Calculated properties

r2SCAN with semicore states gives an O atom (bonded to 2 Ga and 1 Zn at 1.83 to 1.89 Å) in InGaZnO4 (amorphous, low density, 5.24 g/cm³) (melt-quench model no. 4, without defects) (remark: such values missed their lab check; a learned potential made the glass) a quadrupole coupling C_Q of ¹⁷O of 4.69 MHz.